Calculated properties

Calculations on O solute at the fcc Ir Σ3 (111)[1-10] STGB (coherent twin) (dopant on Ir site, 3.12 dopant atoms/nm²) with r2SCAN + Landauer transport (remark: this method missed its lab check on pure metals' clean boundaries; may not be converged) yield a specific resistance added to the clean boundary's of 0.295 fΩ m², a specific resistance of 0.392 fΩ m², a mean electron reflection probability of 42.6 % and a Landauer conductance per area of 1.084 ×10¹⁵ S/m².